DFT results

CoPdSi2Zr (space group F222, #22), I-4m2 order / GAM / DOS near E_F (about ±0.4 eV): 0.645 states/eV per atom
Ag3MnSe4 (space group I-42m, #121), spins alternating (101) planes / GGA-PBEsol / DOS near E_F (about ±0.4 eV): 0.492 states/eV per atom / maximum site-projected spin moment: 2.222 Bohr magnetons / energy referenced to the solution from a ferromagnetic initial guess: 40.70 meV per Mn atom
Al2Fe2Y (space group I4/mmm, #139), no spin / HSE06 / DOS near E_F (about ±0.4 eV): 0.583 states/eV per atom / energy relative to the ferromagnetically initialized state: 1014 meV per Fe atom
C18H10F2N2O4 (space group P-1, #2), at 1 GPa / r2SCAN+D3(BJ) / DOS near E_F (about ±0.4 eV): 0.081 states/eV per atom